Relaxed structures from a DFT study of the ligand transfer F* + HCOOH → HCOO* + HF, which hands HCOO to a top Al atom (originally bonded to 4 F and 2 O) on amorphous AlOF

They can include metastable forms and reference structures, such as a clean host or a free molecule. Learned potentials proposed many of the starting structures, and made any amorphous part.

A slab (Al36CF36H2O38), relaxed in r2SCAN+rVV10 with the first 50 atoms held:
113
Lattice="11.8 0 0 0 11.8 0 0 0 25" pbc="T T F"
F 10.697 7.894 6
F 9.956 0.698 6.312
F 0.081 10.541 6.388
F 7.578 2.884 6.626
F 10.168 3.12 6.922
Al 11.182 9.065 7.038
F 0.736 4.896 7.112
F 4.406 11.67 7.09
F 0.494 1.266 7.216
F 5.581 4.692 7.21
Al 8.903 1.732 7.39
Al 10.992 11.716 7.613
F 3.149 5.864 7.743
O 7.801 0.434 7.751
O 10.007 10.14 7.834
Al 11.315 3.894 7.93
F 7.989 8.231 7.868
F 2.638 10.022 7.952
Al 6.657 3.512 8.078
O 0.449 8.503 8.326
O 5.63 2.116 8.474
Al 1.987 4.706 8.517
Al 3.735 11.307 8.586
O 10.121 1.186 8.706
Al 4.669 5.369 8.722
Al 6.506 0.613 8.793
F 8.25 3.054 8.789
O 0.904 3.211 8.783
F 10.396 4.955 8.819
Al 1.187 1.349 8.881
O 0.516 11.398 8.9
O 2.969 1.115 9.017
O 3.532 3.892 8.958
O 5.281 7.063 9.12
Al 8.951 9.459 9.069
Al 6.886 7.761 9.151
Al 1.305 9.852 9.228
F 1.041 6.029 9.378
O 5.343 11.234 9.398
Al 4.187 2.355 9.492
O 6.14 4.533 9.494
Al 11.675 7.544 9.806
O 9.956 8.141 9.762
O 7.263 9.385 9.835
O 7.86 6.577 10.014
F 2.766 10.49 10.148
Al 9.255 0.782 10.188
F 3.42 5.972 10.242
F 9.342 10.8 10.253
O 7.462 0.971 10.381
F 0.787 1.443 10.615
O 0.732 8.892 10.709
Al 6.997 5.255 10.906
Al 4.464 7.241 10.883
Al 6.009 10.327 10.852
O 4.947 2.044 11.084
Al 9.254 7.068 11.059
O 5.003 8.905 11.098
O 10.979 6.396 11.168
Al 6.711 2.129 11.528
F 2.368 3.431 11.528
O 10.026 1.22 11.633
O 7.481 3.694 11.734
O 5.563 6.051 11.692
F 11.74 3.5 11.762
O 4.732 11.156 12.017
F 2.622 1.089 12.204
Al 1.076 2.142 12.175
O 3.202 7.809 12.161
F 7.332 10.318 12.179
Al 11.589 5.184 12.254
O 8.199 5.949 12.309
Al 3.761 9.618 12.275
O 9.06 8.226 12.392
Al 0.549 9.415 12.372
Al 4.535 1.049 12.615
O 10.826 10.248 12.791
O 2.075 10.253 12.815
Al 10.534 0.244 12.931
O 1.386 5.442 12.934
O 6.34 1.315 13.075
Al 2.788 4.157 13.112
Al 8.948 9.855 13.134
O 0.413 0.824 13.233
Al 8.292 4.436 13.301
F 10.25 4.75 13.256
F 0.719 7.922 13.268
F 4.053 2.922 13.361
Al 5.408 5.95 13.43
Al 2.355 6.892 13.395
Al 8.081 7.306 13.634
F 1.581 3.006 13.749
O 3.718 5.558 13.675
O 8.956 11.608 13.737
Al 1.911 11.725 13.816
F 4.596 9.34 13.903
F 6.49 4.686 13.951
O 6.262 7.371 13.985
F 8.578 2.97 14.084
F 3.613 0.457 14.155
Al 7.421 0.572 14.273
O 8.044 8.972 14.447
Al 6.257 9.103 14.589
F 6.398 10.908 14.616
F 8.584 5.981 14.68
F 2.575 7.559 14.957
F 1.474 11.246 15.344
F 7.435 1.181 15.804
H 3.282 8.394 15.993
O 5.715 8.969 16.322
O 3.533 8.813 16.881
C 4.755 9.093 17.099
H 4.942 9.469 18.107

A slab (Al36CF36H2O38), relaxed in r2SCAN+rVV10 with the first 50 atoms held:
113
Lattice="11.8 0 0 0 11.8 0 0 0 25" pbc="T T F"
F 10.697 7.894 6
F 9.956 0.698 6.312
F 0.081 10.541 6.388
F 7.578 2.884 6.626
F 10.168 3.12 6.922
Al 11.182 9.065 7.038
F 0.736 4.896 7.112
F 4.406 11.67 7.09
F 0.494 1.266 7.216
F 5.581 4.692 7.21
Al 8.903 1.732 7.39
Al 10.992 11.716 7.613
F 3.149 5.864 7.743
O 7.801 0.434 7.751
O 10.007 10.14 7.834
Al 11.315 3.894 7.93
F 7.989 8.231 7.868
F 2.638 10.022 7.952
Al 6.657 3.512 8.078
O 0.449 8.503 8.326
O 5.63 2.116 8.474
Al 1.987 4.706 8.517
Al 3.735 11.307 8.586
O 10.121 1.186 8.706
Al 4.669 5.369 8.722
Al 6.506 0.613 8.793
F 8.25 3.054 8.789
O 0.904 3.211 8.783
F 10.396 4.955 8.819
Al 1.187 1.349 8.881
O 0.516 11.398 8.9
O 2.969 1.115 9.017
O 3.532 3.892 8.958
O 5.281 7.063 9.12
Al 8.951 9.459 9.069
Al 6.886 7.761 9.151
Al 1.305 9.852 9.228
F 1.041 6.029 9.378
O 5.343 11.234 9.398
Al 4.187 2.355 9.492
O 6.14 4.533 9.494
Al 11.675 7.544 9.806
O 9.956 8.141 9.762
O 7.263 9.385 9.835
O 7.86 6.577 10.014
F 2.766 10.49 10.148
Al 9.255 0.782 10.188
F 3.42 5.972 10.242
F 9.342 10.8 10.253
O 7.462 0.971 10.381
F 0.785 1.443 10.614
O 0.732 8.892 10.709
Al 6.997 5.255 10.906
Al 4.464 7.242 10.883
Al 6.009 10.327 10.852
O 4.947 2.043 11.084
Al 9.254 7.067 11.058
O 5.005 8.904 11.101
O 10.979 6.394 11.167
Al 6.711 2.128 11.529
F 2.37 3.431 11.526
O 10.025 1.22 11.633
O 7.481 3.694 11.735
O 5.563 6.051 11.692
F 11.741 3.497 11.764
O 4.732 11.155 12.02
F 2.625 1.09 12.198
Al 1.08 2.14 12.174
O 3.203 7.808 12.163
F 7.331 10.321 12.18
Al 11.589 5.182 12.252
O 8.199 5.949 12.308
Al 3.764 9.616 12.282
O 9.06 8.225 12.391
Al 0.549 9.415 12.372
Al 4.533 1.048 12.615
O 10.826 10.248 12.79
O 2.075 10.252 12.818
Al 10.535 0.244 12.931
O 1.387 5.44 12.931
O 6.339 1.312 13.076
Al 2.789 4.156 13.111
Al 8.949 9.855 13.132
O 0.415 0.823 13.232
Al 8.293 4.436 13.299
F 10.251 4.752 13.255
F 0.718 7.92 13.265
F 4.055 2.922 13.36
Al 5.408 5.949 13.428
Al 2.353 6.89 13.393
Al 8.081 7.307 13.633
F 1.584 3.005 13.749
O 3.718 5.557 13.676
O 8.957 11.607 13.737
Al 1.908 11.721 13.822
F 4.599 9.338 13.91
F 6.49 4.686 13.951
O 6.261 7.37 13.987
F 8.583 2.973 14.083
F 3.607 0.458 14.155
Al 7.421 0.57 14.274
O 8.045 8.972 14.444
Al 6.259 9.104 14.595
F 6.4 10.907 14.629
F 8.584 5.983 14.681
F 2.566 7.557 14.956
F 1.464 11.248 15.349
F 7.443 1.195 15.798
H 3.354 8.178 16.06
O 5.76 8.935 16.338
O 3.654 8.442 16.993
C 4.859 8.81 17.179
H 5.09 9.02 18.226

A slab (Al36CF36H2O38), relaxed in r2SCAN+rVV10 with the first 50 atoms held:
113
Lattice="11.8 0 0 0 11.8 0 0 0 25" pbc="T T F"
F 10.697 7.894 6
F 9.956 0.698 6.312
F 0.081 10.541 6.388
F 7.578 2.884 6.626
F 10.168 3.12 6.922
Al 11.182 9.065 7.038
F 0.736 4.896 7.112
F 4.406 11.67 7.09
F 0.494 1.266 7.216
F 5.581 4.692 7.21
Al 8.903 1.732 7.39
Al 10.992 11.716 7.613
F 3.149 5.864 7.743
O 7.801 0.434 7.751
O 10.007 10.14 7.834
Al 11.315 3.894 7.93
F 7.989 8.231 7.868
F 2.638 10.022 7.952
Al 6.657 3.512 8.078
O 0.449 8.503 8.326
O 5.63 2.116 8.474
Al 1.987 4.706 8.517
Al 3.735 11.307 8.586
O 10.121 1.186 8.706
Al 4.669 5.369 8.722
Al 6.506 0.613 8.793
F 8.25 3.054 8.789
O 0.904 3.211 8.783
F 10.396 4.955 8.819
Al 1.187 1.349 8.881
O 0.516 11.398 8.9
O 2.969 1.115 9.017
O 3.532 3.892 8.958
O 5.281 7.063 9.12
Al 8.951 9.459 9.069
Al 6.886 7.761 9.151
Al 1.305 9.852 9.228
F 1.041 6.029 9.378
O 5.343 11.234 9.398
Al 4.187 2.355 9.492
O 6.14 4.533 9.494
Al 11.675 7.544 9.806
O 9.956 8.141 9.762
O 7.263 9.385 9.835
O 7.86 6.577 10.014
F 2.766 10.49 10.148
Al 9.255 0.782 10.188
F 3.42 5.972 10.242
F 9.342 10.8 10.253
O 7.462 0.971 10.381
F 0.791 1.438 10.613
O 0.738 8.891 10.705
Al 6.995 5.264 10.91
Al 4.456 7.239 10.902
Al 6.007 10.324 10.853
O 4.946 2.043 11.076
Al 9.258 7.06 11.057
O 5.007 8.9 11.117
O 10.974 6.38 11.17
Al 6.702 2.142 11.502
F 2.389 3.424 11.524
O 10.023 1.23 11.631
O 7.488 3.694 11.728
O 5.573 6.063 11.707
F 11.761 3.489 11.755
O 4.745 11.153 12.031
F 2.643 1.081 12.183
Al 1.108 2.139 12.167
O 3.21 7.799 12.199
F 7.37 10.335 12.162
Al 11.59 5.169 12.258
O 8.206 5.943 12.316
Al 3.778 9.602 12.319
O 9.07 8.22 12.387
Al 0.564 9.401 12.373
Al 4.526 1.054 12.609
O 2.082 10.246 12.839
O 10.838 10.25 12.771
Al 10.566 0.244 12.907
O 1.387 5.425 12.935
O 6.343 1.349 13.064
Al 2.798 4.156 13.114
Al 8.977 9.857 13.113
O 0.434 0.821 13.217
F 10.224 4.668 13.23
F 0.68 7.903 13.238
Al 8.289 4.411 13.291
F 4.062 2.899 13.356
Al 2.346 6.882 13.448
Al 5.413 5.971 13.45
Al 8.108 7.304 13.641
F 1.601 2.99 13.746
O 3.737 5.537 13.673
O 8.993 11.627 13.733
Al 1.911 11.715 13.838
F 4.634 9.338 13.929
F 6.508 4.699 13.957
O 6.295 7.381 14.015
F 8.483 2.911 14.102
F 3.612 0.454 14.158
Al 7.467 0.61 14.193
O 8.085 8.99 14.442
F 6.43 10.939 14.506
Al 6.298 9.125 14.578
F 8.625 5.982 14.684
F 2.475 7.471 15.001
F 1.447 11.315 15.376
F 7.374 0.964 15.846
O 5.866 9.152 16.355
H 6.618 11.605 16.649
C 5.752 9.934 17.31
O 6.147 11.145 17.413
H 5.258 9.574 18.214

A slab (Al36CF35HO38), relaxed in r2SCAN+rVV10 with the first 50 atoms held:
111
Lattice="11.8 0 0 0 11.8 0 0 0 25" pbc="T T F"
F 10.697 7.894 6
F 9.956 0.698 6.312
F 0.081 10.541 6.388
F 7.578 2.884 6.626
F 10.168 3.12 6.922
Al 11.182 9.065 7.038
F 0.736 4.896 7.112
F 4.406 11.67 7.09
F 0.494 1.266 7.216
F 5.581 4.692 7.21
Al 8.903 1.732 7.39
Al 10.992 11.716 7.613
F 3.149 5.864 7.743
O 7.801 0.434 7.751
O 10.007 10.14 7.834
Al 11.315 3.894 7.93
F 7.989 8.231 7.868
F 2.638 10.022 7.952
Al 6.657 3.512 8.078
O 0.449 8.503 8.326
O 5.63 2.116 8.474
Al 1.987 4.706 8.517
Al 3.735 11.307 8.586
O 10.121 1.186 8.706
Al 4.669 5.369 8.722
Al 6.506 0.613 8.793
F 8.25 3.054 8.789
O 0.904 3.211 8.783
F 10.396 4.955 8.819
Al 1.187 1.349 8.881
O 0.516 11.398 8.9
O 2.969 1.115 9.017
O 3.532 3.892 8.958
O 5.281 7.063 9.12
Al 8.951 9.459 9.069
Al 6.886 7.761 9.151
Al 1.305 9.852 9.228
F 1.041 6.029 9.378
O 5.343 11.234 9.398
Al 4.187 2.355 9.492
O 6.14 4.533 9.494
Al 11.675 7.544 9.806
O 9.956 8.141 9.762
O 7.263 9.385 9.835
O 7.86 6.577 10.014
F 2.766 10.49 10.148
Al 9.255 0.782 10.188
F 3.42 5.972 10.242
F 9.342 10.8 10.253
O 7.462 0.971 10.381
F 0.76 1.442 10.603
O 0.82 8.834 10.691
Al 5.934 10.293 10.817
Al 7.006 5.272 10.91
Al 4.444 7.225 10.902
O 4.903 8.907 11.027
O 4.949 2.065 11.055
Al 9.275 7.088 11.115
O 10.979 6.353 11.184
Al 6.684 2.162 11.447
F 2.436 3.459 11.517
O 9.953 1.234 11.67
O 5.568 6.043 11.679
F 0.016 3.468 11.753
O 7.503 3.685 11.75
F 2.701 1.112 12.05
O 4.707 11.162 11.982
Al 1.191 2.13 12.145
Al 11.6 5.134 12.268
O 8.209 5.943 12.334
O 3.285 7.775 12.294
Al 3.786 9.603 12.33
Al 0.695 9.336 12.362
F 6.944 10.014 12.38
O 9.255 8.182 12.547
Al 4.508 1.05 12.565
O 11.049 10.26 12.661
Al 10.663 0.185 12.815
O 2.149 10.226 12.877
O 6.372 1.28 12.965
O 1.395 5.384 12.979
Al 2.841 4.141 13.128
O 0.499 0.818 13.177
F 10.172 4.491 13.168
F 0.771 7.836 13.209
F 4.121 2.879 13.337
Al 8.278 4.375 13.302
Al 5.428 6.032 13.422
Al 2.367 6.844 13.506
F 1.675 2.947 13.74
O 3.774 5.519 13.688
Al 8.147 7.307 13.68
Al 9.647 9.581 13.735
O 6.326 7.491 13.836
O 9.2 11.519 13.795
Al 7.736 0.697 13.889
F 6.494 4.702 13.943
F 4.76 9.52 13.944
Al 1.887 11.67 13.896
Al 6.515 9.382 14.015
F 3.564 0.481 14.108
F 8.333 2.499 14.065
O 8.124 8.953 14.551
O 8.63 5.824 14.704
F 6.746 11.187 14.673
F 10.704 9.015 14.913
F 2.508 7.419 15.057
F 1.419 11.321 15.43
C 9.182 5.609 15.915
O 9.398 4.503 16.313
H 9.408 6.54 16.455

A slab (Al36CF36H2O38), relaxed in r2SCAN+rVV10 with the first 50 atoms held:
113
Lattice="11.8 0 0 0 11.8 0 0 0 25" pbc="T T F"
F 10.697 7.894 6
F 9.956 0.698 6.312
F 0.081 10.541 6.388
F 7.578 2.884 6.626
F 10.168 3.12 6.922
Al 11.182 9.065 7.038
F 0.736 4.896 7.112
F 4.406 11.67 7.09
F 0.494 1.266 7.216
F 5.581 4.692 7.21
Al 8.903 1.732 7.39
Al 10.992 11.716 7.613
F 3.149 5.864 7.743
O 7.801 0.434 7.751
O 10.007 10.14 7.834
Al 11.315 3.894 7.93
F 7.989 8.231 7.868
F 2.638 10.022 7.952
Al 6.657 3.512 8.078
O 0.449 8.503 8.326
O 5.63 2.116 8.474
Al 1.987 4.706 8.517
Al 3.735 11.307 8.586
O 10.121 1.186 8.706
Al 4.669 5.369 8.722
Al 6.506 0.613 8.793
F 8.25 3.054 8.789
O 0.904 3.211 8.783
F 10.396 4.955 8.819
Al 1.187 1.349 8.881
O 0.516 11.398 8.9
O 2.969 1.115 9.017
O 3.532 3.892 8.958
O 5.281 7.063 9.12
Al 8.951 9.459 9.069
Al 6.886 7.761 9.151
Al 1.305 9.852 9.228
F 1.041 6.029 9.378
O 5.343 11.234 9.398
Al 4.187 2.355 9.492
O 6.14 4.533 9.494
Al 11.675 7.544 9.806
O 9.956 8.141 9.762
O 7.263 9.385 9.835
O 7.86 6.577 10.014
F 2.766 10.49 10.148
Al 9.255 0.782 10.188
F 3.42 5.972 10.242
F 9.342 10.8 10.253
O 7.462 0.971 10.381
F 0.778 1.445 10.619
O 0.728 8.898 10.707
Al 6.005 10.325 10.847
Al 6.997 5.257 10.908
Al 4.459 7.24 10.884
O 4.949 2.048 11.083
Al 9.253 7.069 11.062
O 4.981 8.912 11.054
O 10.98 6.402 11.169
Al 6.716 2.131 11.528
F 2.356 3.423 11.528
O 10.031 1.217 11.633
O 7.485 3.695 11.733
O 5.567 6.057 11.696
F 11.728 3.514 11.764
O 4.717 11.168 11.996
F 2.592 1.077 12.214
Al 1.051 2.157 12.178
O 3.191 7.809 12.153
Al 3.752 9.616 12.237
F 7.317 10.31 12.191
Al 11.598 5.204 12.265
O 8.21 5.947 12.308
O 9.056 8.227 12.4
Al 0.54 9.406 12.372
Al 4.547 1.055 12.608
O 10.823 10.248 12.801
O 2.067 10.254 12.813
Al 10.524 0.24 12.935
O 1.396 5.452 12.938
O 6.344 1.308 13.075
Al 2.785 4.167 13.108
Al 8.939 9.85 13.146
O 0.403 0.827 13.259
F 4.045 2.918 13.349
Al 8.298 4.437 13.304
F 10.266 4.767 13.271
F 0.695 7.922 13.265
Al 5.413 5.948 13.437
Al 2.369 6.907 13.429
Al 8.087 7.298 13.643
F 1.574 3.011 13.749
O 3.727 5.553 13.677
O 8.949 11.604 13.742
F 4.67 9.321 13.784
Al 1.931 11.752 13.759
F 6.497 4.676 13.947
O 6.284 7.356 13.991
F 3.622 0.481 14.143
F 8.601 2.969 14.073
Al 7.413 0.563 14.284
O 8.047 8.965 14.47
Al 6.255 9.089 14.604
F 8.59 5.966 14.682
F 6.409 10.898 14.66
F 2.57 7.589 14.961
F 1.597 11.243 15.35
F 7.443 1.198 15.804
O 3.85 10.322 16.108
H 2.872 10.508 16.129
O 5.407 8.786 16.229
C 4.262 9.18 16.514
H 3.613 8.559 17.132
